Pt2Si3 (P6_3/mmc, No. 194), Ni_Si (4-fold site), 1-in-18 replacement; r2SCAN+rVV10; density of states within about 0.4 eV of the Fermi energy 0.287 states/eV per atom
pyrochlore iridate Y2Ir2O7, N_O (next to 2 Ir), 1-in-28 replacement; DFT (PBEsol); ΔE_sub 2.57 eV